Simulation summary

| Compound | Space group | Case | Theory | Remark | Result |
|---|---|---|---|---|---|
| MnPdAs₂O₇ | C2/c | - | PBE+U | - | unit-cell edge length a 13.67 Å; b lattice parameter 5.399 Å; cell length c 9.257 Å; angle β between the conventional lattice vectors a and c 100.7 ° |
| ordered Cd₀.₅Hg₀.₅I₂ | P4̄m2 | - | PBEsol+D3(BJ) | - | mean atomic volume 37 Å^3/atom |
| Al5Sb3As2 | I-4m2 | - | optB88-vdW | - | CBM effective mass 0.15 m₀ |
| WCrO₆ | - | ultrathin sheet, lattice fixed to that of WMoO₆ | GGA-PBEsol | doubtful | mean nearest-neighbour (NN) spacing 1.769 Å; distance between the outermost atomic planes 6.055 Å; mean first-shell distance at the Cr site 1.556 Å |
| Ga₃Al₃P₅As | Pmm2 | uniaxial strain ∥ [100]: -0.5% | PET-MAD-S 1.6 (machine-learned potential) | - | mean atomic volume 21 Å^3/atom |
| LiO4I | I41/a | - | r²SCAN | doubtful: it includes the strain energy of another functional's geometry | heat of formation -0.7 eV per atom |
| ordered Ge₀.₇₅Si₀.₂₅ | P6₃mc | - | GGA-PBE | doubtful: the gap is so narrow that the bands may be crossed or inverted | theoretical Eg^dir 0.124 eV |
| Ca₂NbSnO₆ | I4/m | - | WC | - | mean atomic volume 13 Å^3/atom |
| Ge₂SiN₄ | Pm | +3.6% shear, axes [001] and [010] | GGA-PBEsol | - | E_strain 3.397 meV per atom; τ 2.574 GPa |
| Li₃Ni₃AgO₈ | R3̄m | at p = 15 GPa | LDA (VWN) | - | net magnetization 0.2 Bohr magnetons per atom |
| ordered Sn₀.₅Si₀.₅O₂ | P2₁ | - | rigid-ion Morse (force field) | doubtful: it relaxed to a cell whose proportions differ from the given one's by over 8%; without LO-TO splitting | maximum zone-center phonon frequency (no LO-TO splitting) 1018 1/cm |
| HfTi₂O₆ | P3̄m1 | - | GGA-PBE | - | theoretical Eg^dir 1.710 eV |
| ordered Hf₀.₅Ti₀.₅S₂ | P2₁/m | - | PET-OMat-S (machine-learned potential) | - | mean atomic volume 19 Å^3/atom |
| HgZn₅Te₆ | Cm | - | HSE06@PBE | - | theoretical Eg^dir 1.644 eV |
| LaBiGa₂O₆ | P4/mmm | - | HSE06@PBE | - | theoretical Eg^dir 4.184 eV |
| hexagonal diamond (C) | - | +2% (0001) biaxial strain | GGA-PBE | - | lowest zone-center optical phonon frequency (negative if imaginary) 519.8 1/cm |